Calculated properties

- La3NS3 (space group Pnma): r2SCAN meta-GGA theoretical smallest direct gap 1.71 eV
- Pd2Zn intermetallic (space group Pnma): r2SCAN meta-GGA absolute ratio of negative- to positive-Grüneisen mode contributions to thermal expansion at 300 K, calculated with r²SCAN 0.00 %, direction-averaged CLTE at 300 K (full QHA with r2SCAN) 15.2 ×10⁻⁶ K⁻¹